MACE-MPA-0 (machine-learned potential) gives a neutral selenium-site vacancy (VSe) (next to 1 Bi and 2 In) in monoclinic Bi2InSe4Cl (C2/m) (vs. pure elements, 24 atoms/cell) (remark: doubtful: it relaxed to a cell whose proportions differ from the given one's by over 8%) a defect formation energy of 1.2 eV. r2SCAN+D3(BJ)-ATM predicts that a neutral aluminum-site vacancy (VAl) (next to 6 Al and 6 Cu) in rhombohedral Pt2Cu3Al2 (R3m) (vs. pure elements, 28 atoms/cell) (remark: doubtful: it includes the strain energy of another functional's geometry) has a defect formation energy of 1.5 eV. DFT (LDA) predicts that a neutral Pb-on-S antisite in MgPb2SSe2 (P3m1) (24-atom cell, from the pure elements) (remark: doubtful: the cell isn't fully relaxed) has a defect formation energy of 3.5 eV. DFT (r2SCAN) gives the neutral boron interstitial (B_i) in tetragonal SrMg8Ir4 (I4/mmm) (vs. pure elements, 52 atoms/cell) (remark: doubtful: the cells may differ in a second way, such as a distortion that only some of them made, so their differences needn't come from the stated change) a defect formation energy of 0.2 eV.